Computed values

formula  case  functional  remark  segregation energy from its most stable site in bulk Cu (negative if bound) (most stable site) [eV]
Ag at the Σ7 (111) twist grain boundary in fcc Cu  areal solute density 0.86 atoms/nm²  r2SCAN  this method missed its lab check  -0.18